Relaxed structures from a DFT study of In on Sn's site next to N on O's site in SnO2 (P42/mnm)

They can include metastable forms, forms that only their symmetry keeps from distorting, and reference structures, such as a clean host or a free molecule. Many lattices were held, and may come from another functional. Learned potentials proposed many of the starting structures, and made any amorphous part.

A supercell with the defect (1 In, 1 N, 47 O and 23 Sn atoms, charge +3, net moment 1 μB), relaxed in r2SCAN:
72
Lattice="0 0 -9.602 -9.5191 0 3.2007 4.7596 9.5191 0" pbc="T T T"
O 0.899 3.705 -8.039
O -0.9 5.613 -7.97
Sn 2.29 7.014 -7.99
O 0.972 8.587 -8.018
Sn -2.427 2.517 -7.925
O -0.877 1.109 -7.811
N -3.681 9.433 -6.585
O -7.982 1.18 -6.549
O 3.358 8.068 -6.477
Sn -4.71 0.002 -6.41
O -3.316 1.49 -6.388
O -6.265 3.234 -6.417
Sn 0.078 4.671 -6.403
Sn -4.817 4.781 -6.392
O 1.468 6.185 -6.35
O -3.36 6.308 -6.368
O -1.385 8.019 -6.372
Sn -0.125 0.116 -6.255
O -1.502 3.379 -6.344
O -5.696 0.884 -4.83
Sn -7.092 2.357 -4.781
Sn -2.444 2.434 -4.779
O 0.928 3.726 -4.803
O -3.882 3.88 -4.813
O -5.78 5.601 -4.794
O -0.818 5.616 -4.808
Sn -2.214 6.984 -4.81
Sn 2.426 7.18 -4.79
O 0.978 8.616 -4.795
O -0.987 0.988 -4.702
O -3.38 6.322 -3.269
Sn -0.016 0.051 -3.159
O -8.005 1.31 -3.246
O -3.396 1.532 -3.198
O -6.22 3.282 -3.193
O -1.538 3.409 -3.227
Sn 0.039 4.696 -3.197
Sn -4.797 4.784 -3.209
O 1.461 6.179 -3.245
O -1.517 8.099 -3.243
Sn 0.01 9.517 -3.209
O 3.359 8.044 -3.115
O -0.961 1.102 -1.746
Sn -2.45 2.502 -1.656
O -5.645 0.906 -1.593
Sn -7.112 2.325 -1.622
O 0.904 3.743 -1.594
O -3.859 3.924 -1.589
O -5.666 5.742 -1.615
O -0.955 5.669 -1.628
Sn 2.292 7.027 -1.611
Sn -2.412 7.145 -1.607
O -3.883 8.619 -1.57
O 0.953 8.587 -1.599
O -6.178 3.309 -0.064
In -1.198 0.199 0.036
O -3.138 1.333 0.022
O -8.012 1.416 -0.018
O -1.514 3.298 0.007
Sn -0.044 4.704 -0.02
Sn -4.797 4.828 -0.001
O 1.361 6.141 -0.003
O 3.315 7.764 0.008
O -1.471 8.042 0.009
Sn -0.019 9.478 -0.005
O -3.357 6.303 0.054
Sn -7.057 2.4 1.508
O -5.622 0.929 1.582
O -3.888 3.883 1.602
O -5.766 5.61 1.608
Sn -2.294 7.078 1.629
O -3.573 8.868 1.768

A supercell with the defect (1 In, 1 N, 47 O and 23 Sn atoms, charge +3, net moment 1 μB), relaxed in HSE06:
72
Lattice="0 0 -9.602 -9.5191 0 3.2007 4.7596 9.5191 0" pbc="T T T"
O 0.902 3.702 -8.037
O -0.893 5.608 -7.97
Sn 2.285 7.014 -7.988
O 0.959 8.58 -8.011
Sn -2.432 2.515 -7.923
O -0.902 1.088 -7.8
O -7.956 1.161 -6.568
N -3.702 9.456 -6.63
O 3.353 8.068 -6.465
Sn -4.714 0.002 -6.409
O -3.322 1.495 -6.383
O -6.269 3.23 -6.416
Sn 0.081 4.661 -6.404
Sn -4.816 4.786 -6.391
O 1.471 6.18 -6.353
O -3.344 6.304 -6.367
O -1.397 8.02 -6.369
O -1.502 3.369 -6.346
Sn -0.138 0.125 -6.242
O -5.698 0.883 -4.828
Sn -7.086 2.36 -4.775
Sn -2.452 2.438 -4.777
O 0.933 3.729 -4.802
O -3.887 3.887 -4.811
O -5.767 5.614 -4.795
O -0.81 5.602 -4.808
Sn -2.196 6.968 -4.808
Sn 2.422 7.177 -4.789
O 0.97 8.613 -4.795
O -0.994 0.991 -4.697
O -3.365 6.318 -3.267
Sn -0.021 0.055 -3.162
O -8.015 1.318 -3.246
O -3.399 1.536 -3.197
O -6.221 3.283 -3.192
O -1.536 3.401 -3.225
Sn 0.043 4.688 -3.193
Sn -4.797 4.79 -3.207
O 1.464 6.176 -3.24
O -1.514 8.089 -3.245
Sn 0.01 9.516 -3.209
O 3.352 8.044 -3.12
O -0.981 1.088 -1.753
Sn -2.452 2.503 -1.655
O -5.648 0.899 -1.594
Sn -7.11 2.324 -1.621
O 0.909 3.744 -1.593
O -3.861 3.924 -1.588
O -5.664 5.74 -1.613
O -0.95 5.663 -1.628
Sn 2.289 7.026 -1.611
Sn -2.408 7.146 -1.607
O -3.885 8.625 -1.568
O 0.944 8.583 -1.601
O -6.177 3.31 -0.062
In -1.193 0.205 0.036
O -3.134 1.333 0.021
O -8.016 1.426 -0.019
O -1.512 3.291 0.01
Sn -0.042 4.701 -0.02
Sn -4.793 4.83 0
O 1.368 6.132 -0.001
O 3.276 7.781 0.009
O -1.469 8.036 0.008
Sn -0.017 9.473 -0.006
O -3.345 6.299 0.054
Sn -7.049 2.401 1.504
O -5.611 0.931 1.574
O -3.89 3.883 1.606
O -5.752 5.621 1.609
Sn -2.286 7.073 1.63
O -3.566 8.879 1.752

A supercell with the defect (1 In, 1 N, 47 O and 23 Sn atoms, charge +3, net moment 1 μB), relaxed in PBEsol:
72
Lattice="0 0 -9.602 -9.5191 0 3.2007 4.7596 9.5191 0" pbc="T T T"
O 0.89 3.701 -8.041
O -0.894 5.616 -7.969
Sn 2.286 7.011 -7.991
O 0.972 8.588 -8.019
Sn -2.424 2.516 -7.927
O -0.848 1.129 -7.824
N -3.691 9.437 -6.588
O -7.973 1.174 -6.542
O 3.352 8.07 -6.482
Sn -4.707 0.002 -6.41
O -3.3 1.48 -6.389
O -6.27 3.237 -6.416
Sn 0.08 4.669 -6.403
Sn -4.818 4.782 -6.392
O -3.366 6.314 -6.368
O -1.387 8.022 -6.372
Sn -0.129 0.118 -6.259
O -1.513 3.389 -6.344
O 1.471 6.184 -6.346
O -5.69 0.885 -4.831
Sn -7.095 2.356 -4.781
Sn -2.444 2.434 -4.779
O 0.913 3.713 -4.801
O -3.888 3.876 -4.814
O -5.785 5.594 -4.793
O -0.813 5.622 -4.809
Sn -2.216 6.989 -4.81
Sn 2.431 7.186 -4.791
O 0.977 8.616 -4.795
O -0.98 0.994 -4.699
O -3.388 6.33 -3.272
Sn -0.018 0.049 -3.156
O -7.993 1.296 -3.247
O -3.393 1.53 -3.199
O -6.231 3.285 -3.192
O -1.552 3.42 -3.226
Sn 0.037 4.696 -3.197
Sn -4.798 4.781 -3.209
O 1.465 6.177 -3.249
O -1.527 8.106 -3.241
Sn 0.01 9.515 -3.209
O 3.356 8.043 -3.11
O -0.943 1.113 -1.734
Sn -2.451 2.497 -1.654
O -5.636 0.912 -1.593
Sn -7.117 2.319 -1.623
O 0.895 3.738 -1.594
O -3.864 3.921 -1.588
O -5.657 5.749 -1.616
O -0.951 5.675 -1.63
Sn 2.287 7.026 -1.611
Sn -2.418 7.144 -1.609
O -3.895 8.613 -1.572
O 0.955 8.591 -1.599
O -6.186 3.311 -0.068
In -1.198 0.187 0.04
O -3.127 1.323 0.023
O -8.003 1.405 -0.015
O -1.526 3.307 0.006
Sn -0.048 4.705 -0.021
Sn -4.799 4.827 -0.001
O 1.357 6.144 -0.003
O 3.333 7.746 0.008
O -1.482 8.047 0.008
Sn -0.021 9.477 -0.005
O -3.36 6.306 0.055
Sn -7.056 2.403 1.508
O -5.613 0.936 1.583
O -3.896 3.876 1.602
O -5.772 5.603 1.608
Sn -2.294 7.076 1.63
O -3.567 8.877 1.778

A supercell with the defect (1 In, 1 N, 47 O and 23 Sn atoms, charge +3, net moment 1 μB), relaxed in RPBE:
72
Lattice="0 0 -9.602 -9.5191 0 3.2007 4.7596 9.5191 0" pbc="T T T"
O 0.892 3.709 -8.041
O -0.914 5.617 -7.972
Sn 2.292 7.009 -7.995
O 1.009 8.61 -8.029
Sn -2.415 2.522 -7.929
O -0.825 1.143 -7.835
O -8.019 1.187 -6.52
O 3.378 8.059 -6.497
N -3.663 9.411 -6.532
Sn -4.699 0.002 -6.413
O -3.295 1.479 -6.395
O -6.261 3.23 -6.418
Sn 0.075 4.683 -6.403
Sn -4.818 4.781 -6.395
O -3.395 6.335 -6.367
O -1.358 8.006 -6.38
Sn -0.118 0.112 -6.27
O -1.51 3.399 -6.343
O 1.456 6.203 -6.346
O -5.692 0.882 -4.837
Sn -7.1 2.353 -4.786
Sn -2.438 2.432 -4.781
O 0.91 3.712 -4.804
O -3.876 3.882 -4.816
O -5.816 5.561 -4.795
O -0.835 5.633 -4.808
Sn -2.236 7.013 -4.815
Sn 2.44 7.194 -4.793
O 1.001 8.631 -4.795
O -0.979 0.988 -4.704
O -7.978 1.274 -3.251
O 1.453 6.191 -3.255
O -3.425 6.363 -3.283
O -3.396 1.532 -3.199
O -6.224 3.279 -3.193
O -1.549 3.425 -3.227
Sn 0.034 4.705 -3.201
Sn -4.798 4.779 -3.212
O -1.532 8.121 -3.242
Sn 0.011 9.517 -3.211
Sn -0.016 0.047 -3.148
O 3.374 8.037 -3.104
O -0.929 1.123 -1.721
Sn -2.449 2.499 -1.655
O -5.635 0.915 -1.594
Sn -7.12 2.318 -1.626
O 0.896 3.744 -1.594
O -3.85 3.936 -1.591
O -5.674 5.739 -1.619
O -0.963 5.683 -1.635
Sn 2.29 7.025 -1.612
Sn -2.426 7.146 -1.612
O -3.891 8.614 -1.567
O 0.979 8.606 -1.595
O -6.179 3.3 -0.069
In -1.223 0.171 0.044
O -3.144 1.338 0.023
O -8.001 1.396 -0.013
O -1.526 3.317 0.002
Sn -0.053 4.712 -0.023
Sn -4.804 4.824 -0.003
O 1.335 6.169 -0.005
O 3.389 7.717 0.005
O -1.479 8.048 0.007
Sn -0.026 9.482 -0.005
O -3.385 6.321 0.056
Sn -7.064 2.402 1.513
O -5.627 0.929 1.59
O -3.887 3.883 1.599
O -5.801 5.575 1.604
Sn -2.309 7.082 1.629
O -3.583 8.864 1.804
